First-principles data

Fe<sub>17</sub>Ce<sub>2</sub>C<sub>3</sub> (R-3m) | r²SCAN | mean Bader charge (Ce) 1.59 e | mean Bader charge (Fe) 0.06 e | mean Bader charge (C) -1.40 e
Pt<sub>3</sub>NiCaB (Cmmm) | r²SCAN | mean Bader charge (Ca) 1.47 e | mean Bader charge (Ni) 0.15 e | mean Bader charge (Pt) -0.65 e | mean Bader charge (B) 0.33 e
MnInAlTe4 (I-4) | r2SCAN+rVV10 | mean Bader charge (Mn) 0.96 e | mean Bader charge (In) 0.82 e | mean Bader charge (Al) 1.98 e | mean Bader charge (Te) -0.94 e
CuPt<sub>6</sub>CaB<sub>2</sub> (P6/mmm) | r²SCAN | mean Bader charge (Ca) 1.42 e | mean Bader charge (Pt) -0.44 e | mean Bader charge (Cu) 0.29 e | mean Bader charge (B) 0.46 e
GaCo<sub>4</sub>Ge<sub>3</sub> (R3) | r²SCAN | mean Bader charge (Co) -0.10 e | mean Bader charge (Ga) 0.34 e | mean Bader charge (Ge) 0.02 e
V<sub>3</sub>Hf<sub>2</sub>Si<sub>4</sub> (P2<sub>1</sub>/c) | r²SCAN | mean Bader charge (Hf) 1.45 e | mean Bader charge (V) 0.82 e | mean Bader charge (Si) -1.34 e
Y<sub>8</sub>CAs<sub>4</sub>S<sub>3</sub> (R-3m) | r²SCAN | mean Bader charge (Y) 1.82 e | mean Bader charge (C) -2.31 e | mean Bader charge (As) -1.87 e | mean Bader charge (S) -1.58 e
Ca<sub>4</sub>AsAt<sub>5</sub> (C2/m) | r2SCAN+rVV10 | mean Bader charge (Ca) 1.47 e | mean Bader charge (As) -2.05 e | mean Bader charge (At) -0.76 e